Computed values

[DFT (r2SCAN)] AlIn2Sb3 [C2221], lattice fixed to that of Ga2AlSb3: Debye temperature (elastic) = 223.1 K
[r2SCAN+rVV10] R8 Si [R-3] (remark: doubtful): Debye temperature (elastic) = 649.5 K; vs experimental value: Si (Fd-3m): Debye temperature = 645 K (single crystal, 280 K)
[DFT (PBEsol)] Al3As2P [P3m1], lattice fixed to that of Ga3PAs2: Debye temperature (elastic) = 419.5 K
[DFT (PBEsol)] LiIn3As2Se2 [P-4m2]: Debye temperature (elastic) = 215.7 K
[DFT (r2SCAN)] As2GaIn2P [P3m1]: Debye temperature (elastic) = 288.3 K
[PET-OMAD-S (machine-learned potential)] In4NPAs2 [Pm]: Debye temperature (elastic) = 255.9 K
[MACE-MPA-0 (machine-learned potential)] GeSi11 [Pmm2]: Debye temperature (elastic) = 523.6 K
[DFT (PBE)] InN2Sc [R3m]: Debye temperature (elastic) = 412.9 K
[MACE-MPA-0 (machine-learned potential)] GaIn2Sb3 [Imm2]: Debye temperature (elastic) = 198.7 K
[DFT (PBE)] In4PSb3 [Pmm2]: Debye temperature (elastic) = 205.8 K
[EAM (force field)] B2 MoW: Debye temperature (elastic) = 405.5 K
[LAK] face-centered cubic hafnium: Debye temperature (elastic) = 247.2 K; vs experimental value: Hf (hex, P63/mmc): Debye temperature = 252 K
[PET-OMAD-S (machine-learned potential)] As2Ga2InP [Imm2]: Debye temperature (elastic) = 291.4 K
[PET-OMAD-S+D3(BJ) (machine-learned potential)] In3PAsSb [Imm2]: Debye temperature (elastic) = 216.6 K
[DFT (PBEsol)] C2TaZr [P4/mmm]: Debye temperature (elastic) = 651.1 K
[DFT-LDA] Ni [Fm-3m]: Debye temperature (elastic) = 526.5 K; vs experimental value: Debye temperature = 375 K (fcc, mean value)